Q: What does r2SCAN meta-GGA give for Ca$_{2}$Sn$_{3}$O$_{8}$ [R$\bar{3}$m]?
A: The electronic permittivity is 3.43, the lowest optical vibration at Γ is 100 cm⁻¹ and the highest vibration at Γ, with the longitudinal shift is 659 cm⁻¹.

Task: estimate the HSE06, on the structure from r2SCAN+U result for inverse trirutile V$_{2}$WO$_{6}$.
Answer: electronic permittivity 6.14

Q: What does r2SCAN meta-GGA give for zinc oxide?
A: The electronic permittivity is 4.37, the lowest optical vibration at Γ is 92 cm⁻¹ and the highest vibration at Γ, with the longitudinal shift is 566 cm⁻¹.
As measured, it has an electronic permittivity of 3.72.

Task: estimate the r2SCAN+U result for Ca$_{2}$RhVO$_{6}$ [P2$_{1}$/c].
Answer: electronic permittivity 11.31, lowest optical vibration 115 cm⁻¹, highest vibration at Γ, with the longitudinal shift 745 cm⁻¹, largest principal refractive index 3.42 and largest principal Born charge of V 10.76 e

Task: estimate the HSE06, on the structure from r2SCAN+U result for Ca$_{4}$Al$_{3}$CrSiBO$_{14}$ [P1].
Answer: electronic permittivity 2.96

Task: estimate the r2SCAN meta-GGA result for Si$_{29}$C$_{31}$ [Cm].
Answer: electronic permittivity 6.67, lowest optical vibration at Γ 148 cm⁻¹, highest vibration at Γ, with the longitudinal shift 982 cm⁻¹ and mean frequency of the polar vibrations 807 cm⁻¹

Task: estimate the GGA-PBEsol result for PbLa$_{4}$Ti$_{4}$O$_{15}$ [P$\bar{3}$c1].
Answer: electronic permittivity 6.54, lowest optical vibration at Γ 43 cm⁻¹, highest vibration at Γ, with the longitudinal shift 761 cm⁻¹ and mean frequency of the polar vibrations 108 cm⁻¹

Q: What does r2SCAN meta-GGA give for SmY$_{2}$Ta$_{3}$O$_{12}$ [C2/c]?
A: The electronic permittivity is 4.29, the lowest optical vibration at Γ is 51 cm⁻¹, the highest vibration at Γ, with the longitudinal shift is 834 cm⁻¹, the lowest polar vibration is 144 cm⁻¹ and the static birefringence is 1.91.